rhombohedral Po (11-20) surface, 11.9 Å thin film by PET-MAD-S 1.6 (machine-learned potential) → surface energy 0.33 J/m2